We ran HSE06 on Co on Ga's site in InGaZnO4 (space group P2/m) (Ga and Zn ordered in rows, charge 0, spin 2, about Cs symmetry, nucleus: O with 1 Ga at 1.88 Å, 2 Zn at 1.97 Å and 1 Co at 2.16 Å, 2.16 Å from the atom with the most spin) (remark: the sign means little, as η is near 1) and found that its C$_{Q}$(¹⁷O) is -2.32 MHz and its nuclear quadrupole coupling asymmetry η is 0.92.

When the point defect V$_\text{Si}$ in HfSiO$_{4}$ (hafnium(IV) silicate) (space group I4$_{1}$/amd) (charge +1, spin 3/2, about Cs symmetry, nucleus: O with 2 Hf at 2.06 to 2.12 Å and 1 O at 2.19 Å, with the most spin) is calculated with r2SCAN on HSE06 geometries (remark: this charge is never the stable one; a lower, rearranged state exists; the state is in doubt; the ground state is unsure), the C$_{Q}$(¹⁷O) is -14.2 MHz and the spin-up minus spin-down electron count in the atom's Voronoi cell is 0.832 electrons.

When Cu on Hf's site in HfZrO4 (space group Pc) (polar orthorhombic phase, Hf and Zr in alternate (001) planes, charge 0, spin 3/2, about C1 symmetry, nucleus: O with 1 Cu at 2.03 Å, 1 Hf at 2.36 Å and 1 Zr at 2.37 Å, 2.03 Å from the atom with the most spin) is calculated with r2SCAN on HSE06 geometries (remark: a lower, rearranged state exists), the C$_{Q}$(¹⁷O) is -12.1 MHz and the spin-up minus spin-down electron count in the atom's Voronoi cell is 0.907 electrons.

We ran r2SCAN on HSE06 geometries on the point defect N$_\text{O}$ in low quartz (silicon(IV) oxide) (charge +1, spin 1, about C1 symmetry, nucleus: O with 2 Si at 1.59 to 1.64 Å, 2.6 Å from the atom with the most spin) (remark: HSE06, which gave the structure, may spread the hole too far) and found that its C$_{Q}$(¹⁷O) is -4.64 MHz and its spin-up minus spin-down electron count in the atom's Voronoi cell is 0.077 electrons.

We ran r2SCAN on HSE06 geometries on the point defect Zn$_\text{Al}$ in alpha-aluminum(III) oxide (space group R$\bar{3}$c) (charge 0, spin 1/2, about C1 symmetry, nucleus: O with 3 Al at 1.83 to 1.92 Å and 1 Zn at 1.94 Å, 2.71 Å from the atom with the most spin) and found that its C$_{Q}$(¹⁷O) is 2.49 MHz and its spin-up minus spin-down electron count in the atom's Voronoi cell is 0.061 electrons.

We ran r2SCAN on HSE06 geometries on the point defect N$_\text{i}$ in monoclinic zirconium(IV) oxide (space group P2$_{1}$/c) (charge +2, spin 1/2, about C1 symmetry, nucleus: O with 3 Zr at 2.04 to 2.15 Å, 2.56 Å from the atom with the most spin) and found that its C$_{Q}$(¹⁷O) is -0.69 MHz and its spin-up minus spin-down electron count in the atom's Voronoi cell is 0.010 electrons.

We ran r2SCAN on HSE06 geometries on the V$_\text{O}$–V$_\text{O}$ complex in C-type yttrium sesquioxide (charge +1, spin 1/2, about C2 symmetry, nucleus: O with 4 Y at 2.23 to 2.34 Å, 4.68 Å from the atom with the most spin, mean of 2 alike) and found that its C$_{Q}$(¹⁷O) is -0.76 MHz and its spin-up minus spin-down electron count in the atom's Voronoi cell is -0.022 electrons.

We ran r2SCAN on HSE06 geometries on the N$_\text{O}$–V$_\text{Zn}$ complex in B4 zinc monoxide (charge -2, spin 1/2, about Cs symmetry, nucleus: O with 3 Zn at 1.88 to 1.89 Å, 3.6 Å from the atom with the most spin, mean of 2 alike) and found that its C$_{Q}$(¹⁷O) is 4.16 MHz and its spin-up minus spin-down electron count in the atom's Voronoi cell is 0.006 electrons.

When the point defect Co$_\text{Hf}$ in m-hafnium(IV) oxide (charge -2, spin 3/2, about C1 symmetry, nucleus: O with 2 Hf at 1.98 to 2.00 Å and 1 Co at 2.16 Å, 2.16 Å from the atom with the most spin) is calculated with r2SCAN on HSE06 geometries, the C$_{Q}$(¹⁷O) is -0.40 MHz and the spin-up minus spin-down electron count in the atom's Voronoi cell is 0.049 electrons.

When the V$_\text{La}$–V$_\text{O}$ complex in hexagonal lanthanum sesquioxide (charge -2, spin 1/2, on the O site with 4 La at a mean 2.39 Å, about Cs symmetry, nucleus: O with 4 La at 2.34 to 2.42 Å, 2.34 Å from the atom with the most spin, mean of 2 alike) is calculated with r2SCAN on HSE06 geometries, the C$_{Q}$(¹⁷O) is -0.50 MHz and the spin-up minus spin-down electron count in the atom's Voronoi cell is 0.055 electrons.

We ran HSE06 on the point defect V$_\text{O}$ in bixbyite diindium trioxide (space group Ia$\bar{3}$) (charge +1, spin 1/2, about C1 symmetry, nucleus: O with 4 In at 2.15 to 2.28 Å, 2.15 Å from the atom with the most spin) (remark: probably depends on the cell's size; the sign means little, as η is near 1) and found that its C$_{Q}$(¹⁷O) is -1.45 MHz and its nuclear quadrupole coupling asymmetry η is 0.91.

We ran r2SCAN on HSE06 geometries on the point defect Zn$_\text{Ga}$ in monoclinic gallium sesquioxide (charge +1, spin 1, on the Ga site with 4 O at a mean 1.84 Å, about Cs symmetry, nucleus: O with 2 Ga at 1.91 to 2.04 Å and 1 Zn at 2.01 Å, with the most spin, mean of 2 alike) and found that its C$_{Q}$(¹⁷O) is -7.56 MHz and its spin-up minus spin-down electron count in the atom's Voronoi cell is 0.624 electrons.